Computed values

At the DFT-PBEsol level, CaF2-type NiSi2(110) (9.5 Å film) shows an electron work function of 4.83 eV. As measured, NiSi2 (Fm-3m) has a work function of 5.03 eV. According to DFT-PBE, Cu3Se2 (Cm) (remark: doubtful) has a DOS within ~0.4 eV of E_F of 0.574 states/eV per atom. According to PET-OMat-S (machine-learned potential), GaInTe5 (I-4) has an E_f of -0.24 eV atom⁻¹. According to DFT-PBE, Ti2NBr (P-6m2) has a unit-cell edge length a of 3.084 Å, a unit-cell edge length c of 6.681 Å, a ρ of 5.724 g/cm³, a mean distance to the closest neighbouring atom of 2.326 Å and a minimum distance between any two atoms of 2.195 Å. At the PET-OMat-S (machine-learned potential) level, Sc2S3(010) (C2/m) (21.9 Å film) shows a surface energy γ of 0.45 J m⁻². At the PBE0 level, As substituting for Se in ZrSn2S5Se (P3m1) (1 in 4) (remark: doubtful) shows a calculated largest gap near E_F of 0.255 eV, a net spin magnetisation per cell of 1 μB and a largest single-site spin moment (m_max) of 0.260 μB. According to DFT-PBEsol, Br_S (3-fold site) in a sheet of Bi2S3 (1 in 18) (remark: doubtful) has a substitution energy of -0.14 eV. According to DFT-PBEsol, the (100) surface of RhCuAl4 (I422) (9.0 Å film) has an electron work function of 4.34 eV.